cubic AgCdSb (space group F-43m, #216); r²SCAN; ρ: 7.84 g/cm³; energy above the lowest-energy combination of other phases: 67 meV/atom; E_coh: 2.17 eV/atom; D(EF): 0.29 per eV per atom
monoclinic YAgTeS (space group P2_1, #4); HSE06; calculated electronic band gap: 1.49 eV
triclinic Hg3Bi4Sb2 (space group P-1, #2); r²SCAN+rVV10; shear modulus: 10 GPa; elastic modulus (E): 27 GPa
wurtz-stannite Ag2CdSiS4; r²SCAN; formation energy E_f of the most favorable swap defect between two different elements: 0.22 eV
tetragonal HfRhCu2(112) surface (space group I4/mmm, #139); RPA, on RPBE's structures; adsorption energy ΔE_ads of H at the random-phase approximation (RPA) level: -0.55 eV
rhombohedral MgCdO2 (space group R-3m, #166); G0W0 with spin-orbit coupling; calculated electronic band gap: 3.41 eV
orthorhombic Ca2Rh2As (space group Fdd2, #43); r²SCAN; calculated electronic band gap: 0.00 eV
tetragonal Sr5Bi3N (space group I4/mcm, #140); G0W0 from r²SCAN; quasi-particle gap from single-shot GW: 1.04 eV
orthorhombic PrPd2Al(101) surface (space group Pnma, #62); RPBE (remark: on (101), S next to Pr, H to Pd); DFT-RPBE H2S dissociation barrier relative to the adsorbed molecule: 0.05 eV; RPBE transition-state energy for H2S dissociation: -0.373 eV
orthorhombic Sr2Al6O11 (space group Pnnm, #58); r²SCAN, of the electrons alone, at long wavelengths; real part of the refractive index: 1.700; optical anisotropy Δn: 0.011
cubic Hf32BC32 (space group P-43m, #215), treated as non-magnetic; r²SCAN; calculated electronic band gap: 0.00 eV
L12 FePt3(111) surface (space group Pm-3m, #221); BEEF-vdW, on RPBE's structures; energy of adsorption Ead of hydrogen at the BEEF-vdW level: -0.26 eV; energy of adsorption Ead of oxygen at the BEEF-vdW level: 0.74 eV; BEEF-vdW adsorption energy difference (H minus O): -1.01 eV